Computed values

* Ni5Ba6O15 (space group R32), Ga_Ni (site 2 of 3), substituted fraction x = 1/5: r2SCAN+rVV10 total spin moment per cell 1 μ_B, maximum atom-resolved spin moment 0.479 μ_B
* AgAu4Ba2Si3 (space group C222): optPBE-vdW DOS within ~0.4 eV of E_F 0.406 states/eV per atom
* Pd4Te (space group P-421c), (1 0 1) facet, slab thickness = 7.9 Å: LDA (remark: doubtful: it includes the strain energy of another functional's geometry) specific surface energy 1.33 J/m²
* AlBN2 (space group R3m), (11-20) facet, slab thickness = 4.3 Å: HSE06 mean nearest-neighbour (NN) spacing 1.566 Å, slab thickness between the outermost nuclei 3.052 Å, shortest nearest-neighbor distance 1.435 Å
* HfSc3C2Sb2 (space group P3m1): PBEsol calculated bandgap 0.00 eV
* PbZr2C (space group P63/mmc), (11-20) facet, slab thickness = 8.4 Å: PBEsol DOS within ~0.2 eV of E_F 0.520 states/eV per atom
* Sr3PdSn3Bi2 (space group P31m): HSEsol DOS within ~0.4 eV of E_F 0.405 states/eV per atom
* InZr2N (space group Cmcm): PBEsol DOS within ~0.2 eV of E_F 0.533 states/eV per atom, Voigt–Reuss–Hill shear modulus 70.11 GPa, E_Hill 179.8 GPa, ν_VRH 0.282, longitudinal sound velocity v_l (polycrystalline) 5.475 km s⁻¹, v_t (polycrystal) 3.018 km s⁻¹
* Pt2TaS2Se4 (space group Cm): r2SCAN+rVV10 DOS within ~0.2 eV of E_F 0.425 states/eV per atom
* Zr3SSe3Te2 (space group Cm): v2-sregTM DOS within ~0.4 eV of E_F 0.161 states/eV per atom
* tantala (space group Cmmm), Y_Ta, substituted fraction x = 1/8: BLYP (remark: doubtful: the moment doesn't fit the electron count, so bands are partly filled on this k-mesh) total spin moment per cell 0.958 μ_B, maximum atom-resolved spin moment 0.199 μ_B
* RuMo8 (space group I4/mmm), V_Mo^× (next to 6 Mo and 2 Ru), cell size N_atoms = 27: PBEsol DOS within ~0.4 eV of E_F 0.795 states/eV per atom
* vanadium ditelluride (space group P-6m2), Sb_Te (site 1 of 4), 4.17% Sb-doped: r2SCAN+D3(BJ) DOS within ~0.4 eV of E_F 0.419 states/eV per atom, spin polarization P close to the Fermi level 60.32 %, total spin moment per cell 13.05 μ_B, maximum atom-resolved spin moment 1.450 μ_B
* SnPdAuAg (space group P3m1), (11-20) facet, slab thickness = 9.2 Å: SevenNet-0 (machine-learned potential) specific surface energy 0.50 J/m²
* Ca4H3F5 (space group P-43m): r2SCAN photon energy at which the absorption coefficient reaches 10 μm⁻¹ 5.737 eV, spectral reflectance at 589 nm 5.717 %, real refractive index (589 nm) 1.629, optical constant k at λ = 589 nm 0.000, real refractive index (193 nm) 1.467, optical constant k at λ = 193 nm 0.432
* ordered Sn0.1875Ge0.6875Si0.125 (space group P3m1), In_Sn (site 1 of 3), substituted fraction x = 1/9: r2SCAN (remark: doubtful: the k-mesh, or the interpolation on it, may be too coarse) mean dopant-site bond length (CN = 4) 2.575 Å
* copper aluminum telluride (space group I-42d), W_Cu, substituted fraction x = 1/8: PBE0-1/3 (remark: doubtful) calculated largest energy gap near the Fermi level 1.680 eV, calculated HOMO-LUMO gap 1.680 eV; vs measured: undoped CuAlTe2 (I-42d): band gap = 2.06 eV (approximate)
* VTi2Si2 (space group P4/mbm), (1 0 0) facet, slab thickness = 9.6 Å: PBEsol mean nearest-neighbour (NN) spacing 2.466 Å, slab thickness between the outermost nuclei 8.393 Å, shortest nearest-neighbor distance 2.378 Å
* Hf6MnZn5 (space group Immm): HISS DOS within ~0.4 eV of E_F 0.310 states/eV per atom
* Co2Si-type SnPd2: r2SCAN DOS within ~0.4 eV of E_F 0.335 states/eV per atom
* Mn5CoNi4 (space group P4/m): EV93 DOS within ~0.4 eV of E_F 0.544 states/eV per atom, spin polarization P close to the Fermi level -32.39 %, maximum atom-resolved spin moment 3.593 μ_B
* chalcopyrite silver indium telluride: DD-r2SCANH calculated largest energy gap near the Fermi level 1.153 eV, calculated HOMO-LUMO gap 1.153 eV; vs measured: band gap = 0.96 eV (chalcopyrite)
* NbAlSc2O7 (space group Cm), V_O^× (site 2 of 5), cell size N_atoms = 33: HSE06 calculated largest energy gap near the Fermi level 3.389 eV, calculated HOMO-LUMO gap 2.305 eV
* Zr4BTe4 (space group C2/m): optPBE-vdW DOS within ~0.4 eV of E_F 0.377 states/eV per atom